First-principles data

compound; space group; case; functional; remark; result
Cu; Fm-3m; Cl trapped at a vacancy, Cl next to 12 Cu, including the vacancy's formation, Cl taken from HCl with release of H2; PBEsol on rescaled r2SCAN geometries; not checked against measurements; "solution energy E_sol excluding zero-point energy 2.56 eV; solution energy including r2SCAN zero-point energy 2.53 eV"
organosilicate glass (SiCOH) with one methyl group to three Si (modelled as Si30C10O55H30); -; one HF molecule, at one cell's lowest site, centred 2.45 Å from the nearest atom of the undisturbed glass, closest contact H to O 1.64 Å; rev-vdW-DF2 on r2SCAN+rVV10 geometries; "not checked against measurements; the glass is a bond-switching model"; E_sol (vs. free gas, < 0 if bound) -0.43 eV
interstitially incorporated Sn in amorphous SiO2; -; charge state +2, EF at midgap, averaged over the lowest-energy site of each cell; r2SCAN+rVV10 on r2SCAN geometries; "not checked against measurements; a learned potential made the glass"; "E_sol (ref. bulk Sn) 2.59 eV; solution energy relative to a free tin atom -0.80 eV"
cubic Ir (iridium); Fm-3m, no. 225; vacancy-trapped iodine, I adjacent to 12 Ir, relative to the vacancy-free host and I2 gas; r2SCAN+rVV10 on rescaled r2SCAN geometries; not checked against measurements; "solution energy E_sol excluding zero-point energy 4.62 eV; solution energy including r2SCAN zero-point energy 4.63 eV"
an extra Li atom in phosphosilicate glass with one P to eight Si; -; charge +1, Fermi level at mid-gap, mean over cells' lowest sites; r2SCAN; "not checked against measurements; the glass is a bond-switching model"; "E_sol (ref. bulk Li) -2.02 eV; solution energy relative to a free lithium atom -3.60 eV"
tetragonal TiAl (titanium aluminide); P4/mmm, no. 123; V_Al–F complex, F adjacent to 4 Ti, relative to the defect-free crystal and gas-phase F2, pure Al as reservoir for the removed Al; r2SCAN+rVV10 on rescaled r2SCAN geometries; "not checked against measurements; run without spin, though r2SCAN would give the crystal moments"; "solution energy E_sol excluding zero-point energy -1.05 eV; solution energy including r2SCAN zero-point energy -1.03 eV"
hexagonal MoC (molybdenum monocarbide); P-6m2, no. 187; Ru_C defect, rich limits from the elemental reference phases or the onset of spontaneous vacancy formation, neglecting secondary compound phases; optB86b-vdW on r2SCAN geometries; "not checked against measurements; may not be converged with the cell's size"; "dissolution energy of Ru from bulk Ru (Mo-rich) 6.46 eV; dissolution energy of Ru from bulk Ru (C-rich) 6.91 eV"
amorphous SiO2 network; -; one HCl molecule, lowest-energy site in one cell, centered 3.35 Å from the nearest atom of the pristine glass, shortest contact H–O 2.17 Å; r2SCAN on r2SCAN+rVV10 geometries; "not checked against measurements; a learned potential made the glass"; E_sol (vs. free gas, < 0 if bound) -0.19 eV
interstitially incorporated Ir in amorphous Si3N4; -; charge state -1, EF at midgap, averaged over the lowest-energy site of each cell; r2SCAN; "not checked against measurements; a learned potential made the glass; the guest binds to a flaw of the glass in some cells; the glass settled further in some cells"; "E_sol (ref. bulk Ir) 1.77 eV; solution energy relative to a free iridium atom -5.34 eV"
interstitially incorporated Ir in amorphous Ti38B25N37; -; largest interstitial voids as initial sites, relaxed, arithmetic mean over sites; PBEsol on r2SCAN geometries; "not checked against measurements; a learned potential made the glass; the glass settled further at some sites"; E_sol (ref. bulk Ir) -0.23 eV
orthorhombic NiSi (nickel monosilicide); Pnma, no. 62; V_Si–B complex, B coordinated by 6 Ni and 2 Si, vacancy formation energy included, B from B2H6 releasing H2, removed Si referenced to elemental Si; r2SCAN; not checked against measurements; "solution energy E_sol excluding zero-point energy 1.51 eV; dissolution energy including zero-point vibrational energy 1.13 eV"
Ta4N3; I4/mmm; interstitial W, an ordered alloy; optB86b-vdW on r2SCAN geometries; not checked against measurements; dissolution energy of W, referenced to bulk W 8.80 eV
one Mo atom inserted into a silicon-rich a-SiN:H network containing 13% hydrogen; -; charge state +4, EF at midgap, averaged over the lowest-energy site of each cell; PBEsol on r2SCAN geometries; "not checked against measurements; the glass is a bond-switching model; charge or spin leaves the guest in some cells; this method may prefer other sites"; "E_sol (ref. bulk Mo) 7.83 eV; solution energy relative to a free molybdenum atom 0.72 eV"
cubic Fe (iron); Im-3m, no. 229; vacancy-trapped carbon, ferromagnetic host, carbon adjacent to 5 iron atoms, counting the energy to form the vacancy, with diamond as the carbon source; RPBE; not checked against measurements; solution energy E_sol excluding zero-point energy 2.05 eV
amorphous SiC:H dielectric whose H atomic fraction is 42% (represented by Si40C44H60); -; one He atom, lowest-energy site in one cell, centered 2.42 Å from the nearest atom of the pristine glass, shortest contact He–H 2.44 Å; r2SCAN on r2SCAN+rVV10 geometries; "not checked against measurements; the glass is a bond-switching model"; E_sol (vs. free gas, < 0 if bound) 0.04 eV
amorphous silicon oxycarbide with 9% C and no H (modelled as Si42C10O64); -; one HCl molecule, at one cell's lowest site, centred 3.26 Å from the nearest atom of the undisturbed glass, closest contact H to O 2.03 Å; r2SCAN+rVV10; "not checked against measurements; the glass is a bond-switching model; for the intact gas, which may also react with the glass"; "E_sol (vs. free gas, < 0 if bound) -0.49 eV; ZPE term in the dissolution energy 0.04 eV"